Simulation summary

Task: estimate the r2SCAN+D3(BJ) result for Si substituting for As (site 2 of 2) in a sheet of As2O3 (1 in 8) (remark: doubtful).
Answer: ionization energy 5.15 eV

Q: What does MS0 give for a (110) film of Ba2AuSb (about 12 Å thick (on the ordered crystal's own axes), with P for the outermost Sb)?
A: The ionization energy is 2.86 eV.

Q: What does PBEsol+D3(BJ) give for the (100) surface of BaLaS2F (P4/nmm) (6.3 Å film)?
A: The ionization energy is 3.74 eV.

Task: estimate the PBEsol result for a (11-20)-oriented film of ScInS2 (slab thickness of about 7 Å, indexed in the ordered cell, S atoms nearest the surface replaced with O).
Answer: ionization energy 4.51 eV

Task: estimate the sX-LDA result for the (110) surface of Cs2AgIrCl6 (Fm-3m) (10.7 Å film).
Answer: ionization energy 6.78 eV

Q: What does LAK give for the (001) surface of PbPo (Fm-3m) (6.6 Å film)?
A: The ionization energy is 4.33 eV.

Task: estimate the GAM result for the (100) surface of KCuO2 (Cmcm) (8.9 Å film).
Answer: ionization energy 3.55 eV

Q: What does HSE06 give for V2HfMoO8 (100) (Cmm2, orthorhombic) (9.8 Å thin film)?
A: The ionization energy is 6.41 eV.

Task: estimate the PBEsol result for the (001) surface of scheelite-type CaMoO4 (I41/a) (11.3 Å film).
Answer: ionization energy 7.40 eV

Task: estimate the HSE12s result for a 2D sheet of Sb2S3 (P-1, triclinic) (layer count 1).
Answer: ionization energy 6.15 eV

Q: What does PBEsol give for RbAuBr4 (001) (P2_1/c, monoclinic) (17.5 Å thin film)?
A: The ionization energy is 6.64 eV.

Task: estimate the r2SCAN+D3(BJ) result for Rb2AsOF5 (100) (I4mm, tetragonal) (11.8 Å thin film).
Answer: ionization energy 6.49 eV